Calculated properties

* bilayer of BiTeI (Te-Bi-I from the bottom) with its upper layer shifted 5/6 of the cell's long diagonal from AbC CaB stacking, in-plane positions lettered from the bottom up, anions as capitals, AbC AbC corresponds to 1/3: r2SCAN+rVV10 (remark: not checked against measurements) ΔE relative to AbC AbC stacking 59.69 meV per unit cell, vdW gap d_vdW (atomic plane to atomic plane) 3.780 Å, electrostatic potential jump from the vacuum below to the vacuum above -759.7 mV
* a-In-Zn-O (cation ratio In:Zn = 5:1), O atom (neighbours In at 2.11 Å (which has 5 O), In at 2.25 Å (6 O), In at 2.30 Å (5 O), In at 2.34 Å (6 O); 2.25 Å from the defect) at an O vacancy (charge +2; the missing O was bonded to 4 In; nearest metals In at 2.3 Å, In at 2.7 Å, In at 2.7 Å, In at 2.8 Å and In at 3.4 Å): HSE06 ΔSCF on r2SCAN geometries (remark: not checked against measurements; a learned potential made the glass; without the cell's charged background, about 0.2 eV higher per unit of positive charge) core-electron binding energy shift ΔCEBE of O 1s from the O mean in the defect-free film 0.96 eV
* Al2O3 on In0.5Ga0.5As(001) with As termination, As atom (bonded to 1 Al at 2.47 Å, 1 Ga at 2.53 Å, 1 As at 2.54 Å and 1 In at 2.73 Å; 2.5 Å from the defect's centre; 1.3 Å into the In0.5Ga0.5As from the interface) at an As dangling bond (backed by one Al, one Ga and one In) (charge +1; 1.1 Å into the In0.5Ga0.5As from the interface) in a stack: HSE06 ΔSCF (remark: atoms' shifts narrowly missed their lab check; one small model of the interface; the alloy is an ordered stand-in) As 3d XPS peak shift towards higher binding energy from the mean peak position inside defect-free In0.5Ga0.5As 0.97 eV
* (010) surface of α-MoO3 with 1.5 HCl per nm² adsorbed on the clean surface, reaction HCl(g) → HCl(surface, split or whole), 1.29 nm² surface cell: rev-vdW-DF2//r2SCAN+rVV10 (remark: not checked against measurements; the slab may be too thin) avg. reaction energy, zero to current coverage -0.18 eV, average reaction energy from 0.8 per nm² to this coverage -0.21 eV
* reaction 20 Mo(s) + MoCp2Cl2(g) → MoCl2(s) + 10 Mo2C(s) + 5 H2(g): optB88-vdW//rev-vdW-DF2 (remark: this method missed its lab check, putting depositions too far uphill) reaction energy from total electronic energies -7.22 eV, free energy change of the reaction at 200 °C, 1 bar of each gas -10.58 eV, free energy change of the reaction at 300 °C, 1 bar of each gas -10.99 eV, free energy change of the reaction at 400 °C, 1 bar of each gas -11.44 eV
* Ge, boron in an interstitial position (B_i), defects of charge -1 at 1 × 10²⁰ cm⁻³, no scattering by free electrons or holes: HSE06 (partly with r2SCAN force constants) + T-matrix and Boltzmann transport (remark: the same calculation in r2SCAN missed its lab check on dopants that give free carriers; rough, as its electronic state depends on the k-points) κ_ph at room temperature for a 20 nm phonon-boundary scattering length 6.15 W m-1 K-1, κ_ph at room temperature for a 100 nm phonon-boundary scattering length 10.8 W m-1 K-1, κ_ph at room temperature for a 1000 nm phonon-boundary scattering length 16.6 W m-1 K-1
* gaseous YCl3(PMe3), name: trichloro(trimethylphosphine)yttrium: G0W0@ωB97X-D3(BJ)//ωB97X-D3(BJ) (remark: not checked against measurements) binding energy of occupied level 7, counted from the highest, with levels of like energy grouped 14.7 eV, binding energy of occupied level 8, counted from the highest, with levels of like energy grouped 15.2 eV, binding energy of occupied level 9, counted from the highest, with levels of like energy grouped 15.8 eV, binding energy of occupied level 10, counted from the highest, with levels of like energy grouped 16.2 eV, binding energy of occupied level 11, counted from the highest, with levels of like energy grouped 18.8 eV, binding energy of occupied level 12, counted from the highest, with levels of like energy grouped 23.3 eV
* CNb [Fm-3m], calcium diffusion via vacancies, substituting for Nb, as a complex with a vacant Nb site: r²SCAN Bader charge of Ca in the lowest-energy configuration 1.27 e, m_Ca, lowest-energy state 0 Bohr magnetons, ΔV_rel (ground state) 2.2 Å³, shortest Ca-C distance in the lowest-energy state 2.33 Å
* reactant complex of the gas-phase abstraction Rh(MeCp)(chd) + OH → Rh(cyclo[C(CH2)CHCHCHCH])(chd) + H2O, doublet; chd: 1,3-cyclohexadiene: PBE0-D3(BJ)//ωB97X-D3(BJ) (remark: not checked against measurements) enthalpy relative to the separated reactants at 298 K -71.2 kJ/mol
* a-In-Ga-O (cation ratio In:Ga = 1:2), O atom (bonded to 1 In and 2 Ga; 3.96 Å from the defect) at interstitial H (charge -1; as a hydroxyl; nearest metals Ga at 2.5 Å, In at 2.6 Å, Ga at 2.8 Å, In at 2.9 Å and Ga at 2.9 Å): HSE06 on r2SCAN geometries (remark: such values missed their lab check; a learned potential made the glass; metals trap two of the electrons, and in HSE06 such forms are almost never as stable as charge +1; includes a lasting rearrangement of the glass) ¹⁷O quadrupole coupling constant (C_Q) 5.40 MHz
* (CH3)2NNH2 on Cl-precovered Ir(111) (7.8 Cl/nm²), surface cell area 1.03 nm²: rev-vdW-DF2 (remark: the search may have missed a lower arrangement of the layer) closest N(ads)–Ir(surf) contact 2.10 Å, internal C-N bond length of the adsorbate 1.49 Å, adsorbate N–N bond length 1.48 Å
* polar Pca2₁ phase of ZrO2 with 6.25 cat.% Ga and compensating vacancies on 1.56% of O sites, (001) epitaxial film, biaxial strain of -1%, alloy modelled by one Zr30Ga2O63 SQS, spatially uniform switching by oxygen transit through the metal planes, via Pbcm: GGA-PBEsol (remark: not checked against measurements) energy barrier for polarization reversal 121.9 meV per formula unit, total energy change on polarization reversal with the dopant configuration frozen 9.6 meV per formula unit, P_sp (half the switching charge along c) 70.1 μC cm⁻²
* clean (0001) surface of β-Si3N4, F atom (in F3Si; bonded to Si; one of 2 alike) of reacted SiF4 (split into F3Si (on N and Si) and F (on Si)), adsorbate coverage of 0.67 per nm²: r2SCAN on r2SCAN+rVV10 geometries (remark: the surface is metastable, as it has a lower form; other products may be lower) ground-state partial charge on F from Bader analysis -0.82 e, final-state Bader charge of F, including the core-hole charge -0.01 e, screening electrons gained by the adsorbate with the core hole (Bader count, which overstates charge transfer) 0.18, difference between the highest and lowest initial-state F 1s shifts of like atoms 0.11 eV
* scission of the Si-N bond of Si(NH2)2(OH)-NHSiH3 (a Si3N4 model cluster) by HF2⁻ in aqueous solution, microsolvated with 1 extra H2O, 1 mol·L⁻¹ etchant, associative (via adduct): ωB97M-V/C-PCM//B3LYP-D4 (remark: this method missed its lab check; with so few waters the separated reactants lie too high, so the etchant seems too reactive) G(reactant complex) − G(separated reactants) at 25 °C 18.7 kJ/mol, free energy of the Si–F bond-forming transition state TS1 relative to the isolated reactants at 25 °C 61.3 kJ/mol, Gibbs free energy of the first intermediate (adduct) relative to the separated reactants at 25 °C -5.9 kJ/mol, Gibbs energy ΔG of transition state 2 (transfer of hydrogen) relative to the infinitely separated reactants at 25 °C 67.7 kJ/mol, G_rel of intermediate 2 (adduct, 25 °C, reference: reactants at infinite separation) 68.1 kJ/mol, Gibbs free energy change at 25 °C from the isolated reactants to the third transition state (transfer of hydrogen) 69.0 kJ/mol
* amorphous Ga-Zn oxide (Ga:Zn = 1:1), Zn atom (bonded to 4 O; 3.91 Å from the defect) at interstitial H (charge -1; as H on metal; nearest metals Zn at 1.6 Å, Zn at 1.6 Å, Ga at 2.7 Å, Ga at 3.0 Å and Ga at 3.4 Å): HSE06 on r2SCAN geometries (remark: such values missed their lab check; a learned potential made the glass; usually not the lowest form at this charge; includes a lasting rearrangement of the glass) QCC C_Q for Zn-67 12.7 MHz
* rutile GeO2 [P42/mnm], As on Ge's site next to Si on Ge's site, charge +1, atom: O with 1 As at 1.84 Å, 1 Ge at 1.92 Å and 1 Si at 1.93 Å, 1.8 Å from the defect: PBEsol ΔSCF on r2SCAN geometries (remark: such values missed their lab check) binding-energy shift of the O 1s photoemission peak from its position in the defect-free material 0.63 eV
* α-quartz O2Si, defect pair of substitutional sulfur on the oxygen site and hydrogen in an interstitial position (S_O–H_i), μ_tot(q = 0) = 1 μB, μ_tot(q = -1) = 0 μB, q = 0 in a metastable atomic configuration: r²SCAN (remark: one charge is never the lowest (negative U); this method missed its lab check) (0/1−) thermodynamic transition level above the valence band edge 3.21 eV, (0/1−) thermodynamic transition level below the conduction band edge 3.40 eV
* O vacancy with added NH near the interface of SiO2 on Si(001) (model 2), Si side of interface 1, d = 0.8 Å: HISS (remark: one site in one model; not checked against measurements) binding energy with respect to a gas-phase NH radical, positive when bound, with charge q = 0 before and after 4.98 eV, binding energy of NH (positive for bound) referenced to the free NH radical, E_F at the valence-band maximum of Si 4.98 eV, NH binding energy vs. the free radical, positive when bound, E_F at Si mid-gap 4.98 eV, binding energy relative to an isolated NH radical (positive if bound), E_F at the Si conduction-band minimum 4.98 eV
* reaction Zr(N(CH3)2)2* → Zr(N(CH3)2)* + N(CH3)2* on Al-terminated D023-ZrAl3(110): r2SCAN+rVV10//rev-vdW-DF2 (remark: this method puts whole depositions too far uphill) reaction energy at infinite separation of the adsorbed species 0.01 eV
* Al8As7Sb [F-43m], substitutional bismuth on the antimony site (Bi_Sb), ordered phase of the alloy: HSE only stable charge state 0.00 e
* the gas-phase reaction InH2(SiH3) → InH + SiH4: transition-state theory on r2SCAN-D4//PBE0-D3(BJ) (remark: not checked against measurements) log10 of the high-pressure-limit unimolecular rate constant k∞ in s⁻¹ at 200 °C -2.1, log10 of the high-pressure-limit unimolecular rate constant k∞ in s⁻¹ at 300 °C 0.4, log10 of the high-pressure-limit unimolecular rate constant k∞ in s⁻¹ at 400 °C 2.2
* Si0.75Ge0.25(001) channel strained to Si with HfO2/SiO2 as gate dielectric, Si atom (bonded to 3 Si at 2.30 to 2.33 Å; 2.6 Å from the defect's centre; 4.6 Å into the Si0.75Ge0.25 from the Si0.75Ge0.25/SiO2 interface at the channel's upper face) at C on Si's site with added H (charge -1; 3.0 Å into the Si0.75Ge0.25 from the Si0.75Ge0.25/SiO2 interface at the channel's upper face) in a stack: HSE06 ΔSCF (remark: atoms' shifts narrowly missed their lab check; one small model of the interface; the alloy is an ordered stand-in; the frozen core made Si's shifts 12% too large in test molecules) Si 2p core-level shift relative to the same atom in the defect-free structure -1.63 eV
* aqueous-phase [Mn(C2H3O2)2(H2O)3], distorted octahedral, sextet, ligand bound by 3 carboxyl O; ligand, in any protonation state: acetate: ωB97M-V/SMD//B3LYP-D4 with no outer waters highest occupied MO energy -8.950 eV, lowest virtual orbital energy ε_L (possibly a diffuse state) 0.609 eV, continuum solvation free energy ΔG_solv -157.5 kJ/mol, electric dipole moment 11.60 D
* Si2Ti [Cmcm], I at a vacancy trap on the Si sublattice, lowest-energy V_Si site, I coordination: 4 Ti + 8 Si, incl. E_f(V_Si), μ_I from HI with H2 released, μ_Si from pure Si: r2SCAN+rVV10 on rescaled r2SCAN geometries (remark: not checked against measurements) dissolution energy neglecting zero-point vibrations 4.11 eV, zero-point-corrected dissolution energy (zero-point term from r²SCAN) 4.13 eV